Calculated properties

Q: What does r2SCAN+rVV10 give for polar o-Hf₀.₅Zr₀.₅O₂ co-doped on the cation sublattice with Sr (3.12%) and W (3.12%) (zero external stress, random alloy modelled by one Hf₁₅Zr₁₅SrWO₆₄ SQS)?
A: The effective coordination number of Sr is 6.8, the mean bond length of Sr is 2.381 Å, the effective coordination number of Hf is 6.7, the mean bond length of Hf is 2.132 Å, the effective coordination number of Zr is 6.6 and the mean bond length of Zr is 2.142 Å.

Task: estimate the r2SCAN+rVV10 result for monoclinic (P21/c) Hf0.5Zr0.5O2 with Sr on 6.25% of the cation sites and Ta on 12.5% of the cation sites (stress-free, one quasi-random Hf13Zr13Ta4Sr2O64 cell).
Answer: effective coordination number of Sr 6.8, mean bond length of Sr 2.378 Å, effective coordination number of O 3.3 and mean bond length of O 2.124 Å